Within HSE, V_O–H complex near the a-SiO2/a-InGaZnO4 interface, model 2 (z = 3.2 Å into amorphous InGaZnO4, with z = 0 at interface 1) (remark: one site in one model; the passivant doesn't stay bonded at the defect; includes a wider rearrangement of the stack; an unsure charge correction; not checked against measurements) is found to have an energy gain on capture of a free H atom (positive if bound), Fermi level at the a-InGaZnO4 conduction band minimum of 3.53 eV.

V_O with added H near the a-Al2O3/a-InGaZnO4 interface (z = 2.5 Å into amorphous InGaZnO4, with z = 0 at interface 2) was studied in HISS (remark: one site in one model; the passivant doesn't stay bonded at the defect; not checked against measurements), where its energy gain on capture of a free H atom (positive if bound), Fermi level at the a-InGaZnO4 conduction band minimum equals 2.39 eV.